Simulation summary

Task: estimate the DD-RSH-CAM result for a lanthanum-on-niobium substitution (LaNb) in B-Nb₂O₅ (C2/c, #15).
Answer: d_min(La–O), q = +2 2.29 angstrom, off-center displacement of La (charge state +2) 0.37 angstrom, d_min(La–O), q = +1 2.25 angstrom, off-center displacement of La (charge state +1) 0.31 angstrom, d_min(La–O), q = 0 2.26 angstrom and off-center displacement of La (charge state 0) 0.39 angstrom